Computed values

With a learned potential, on a structure that the potential relaxed and DFT didn't, we obtain for CaTi7O6 (C2) a volume after relaxation with a machine-learning interatomic potential instead of DFT of 12.16 Å³ per atom, a MLIP formation energy (MLIP-relaxed structure, no DFT relaxation) of -2.390 eV atom⁻¹ and a machine-learned force field energy above the hull of competing phases (MLFF-optimised geometry, not optimised by DFT) of 102 meV atom⁻¹.
Calculations on Sr2Pd2In (No. 15) with r²SCAN+rVV10 yield a G of 25 GPa and a modulus of elasticity in tension of 65 GPa.
With DFT (r2SCAN), we obtain for Mo6Os7Ir2N3 (No. 189) a net magnetic moment μ of 0.00 μ_B/atom.
With DFT (r2SCAN), we obtain for MnPd15S16 (I-4) a largest atomic magnetic moment of 4.07 μ_B, a magnetization of 0.00 T and a lowest energy among non-FM spin configurations, referenced to FM of -5 meV per magnetic atom.
With hybrid DFT (HSE06), we obtain for Na4Zr3O8 (No. 213) a computed band gap of 6.30 eV.
Calculations on In14WN16 (No. 31) with DFT (r2SCAN) yield a formation enthalpy of -0.11 eV atom⁻¹.
With r²SCAN+U, we obtain for V2MoO7 (No. 2) (remark: the magnetic order is undecided) a net magnetic moment μ of 0.20 μ_B/atom.
Calculations on BaSrYTaO6 (Pc) with DFT (r2SCAN) yield a formation enthalpy of -3.47 eV atom⁻¹.
With DFT (r2SCAN), we obtain for Nd2MgGeO6 (P21/c) a cell volume per atom of 11.5 Å³ per atom.
Calculations on CaSn3Te4 (No. 214) with hybrid DFT (HSE06) yield a computed direct band gap of 1.01 eV and a computed band gap in the presence of spin-orbit coupling of 0.90 eV.
Calculations on Ca2TiVO6 (No. 14) with hybrid DFT (HSE06) yield a computed direct band gap of 2.13 eV, a ρ_calc of 4.19 g/cm3 and an energy relative to competing phases of 18 meV atom⁻¹.
Calculations on the (11-1) surface of CuCd2InSe4 (Cm) with r²SCAN+rVV10 yield a surface energy of 0.44 J/m^2.
Calculations on Be3ReO3N2H (No. 6) with the RPA on parting layers (on PBEsol's orbitals, with r²SCAN+rVV10's spacing and relaxation) yield a RPA interlayer binding energy of 69.9 meV/Å^2.
With DFT (r2SCAN), we obtain for Na2La2Mn2AlO10 (I4/mmm) a G of 72 GPa and a modulus of elasticity in tension of 184 GPa.
With DFT (r2SCAN), we obtain for Si7C7H9 (No. 8) a cell volume per atom of 11.1 Å³ per atom.
With r²SCAN+rVV10, we obtain for (COS)(CO2)7 (P21) a cell volume per atom of 14.7 Å³ per atom.